Calculated properties

With HSE06, we obtain for Sc6AlN7 (Immm) (-1.6% biaxial strain in the (001) plane) a distance from nitrogen to the furthest atom in its first coordination sphere of 2.254 Å and a strain perpendicular to the (001) plane of 0.725 %.
With r2SCAN, we obtain for Al2NP (Pmn21) (-1% biaxial strain in the (001) plane) a distance from nitrogen to the furthest atom in its first coordination sphere of 2.008 Å and a strain perpendicular to the (001) plane of 0.524 %.
With r2SCAN, we obtain for B2NP (Pmn21) (at 6 GPa) a distance from nitrogen to the furthest atom in its first coordination sphere of 1.705 Å and a relative change in volume ΔV/V0 of -2.483 %.
Calculations on CuC4N2H4Cl2 (C2/m) (at 1.5 GPa) with r2SCAN+D3(BJ) yield a distance from nitrogen to the furthest atom in its first coordination sphere of 1.334 Å and a relative change in volume ΔV/V0 of -5.431 %.